Simulation summary

SevenNet-l3i5 (machine-learned potential) gives Ni2ZnCa2 (space group Immm) (+1.6% biaxial strain in the (100) plane, other dimensions held) a lowest optical phonon frequency at Γ (imaginary shown as negative) of 89.84 cm-1. HSE06 predicts that TaAlCa2O6 (space group R-3) has an average volume per atom of 11.1 Å^3/atom. MACE-MPA-0 (machine-learned potential) predicts that Ag2PS3 (space group Imm2) (on the lattice of Ag2AsS3) (remark: without LO-TO splitting) has an ω_max(Γ) of 419 cm-1. PBEsol predicts that AlY3N (space group Pm-3m) (-1.6% biaxial strain in the (111) plane) has a calculated energy band gap of 0.00 eV. PBEsol gives Al3InP3As (space group Pmm2) a bulk modulus B of 78 GPa. MACE-MPA-0 (machine-learned potential) predicts that Zn3CdMgS5 (space group R3m) (+1% uniaxial strain along [1-100]) has an average volume per atom of 22.0 Å^3/atom. r2SCAN predicts that Zr2O (space group P-3m1) (remark: without LO-TO splitting) has an ω_max(Γ) of 407 cm-1. HSE06+D3 predicts that ClF (space group P21/c) has a lowest optical phonon frequency at Γ (imaginary shown as negative) of 31.89 cm-1.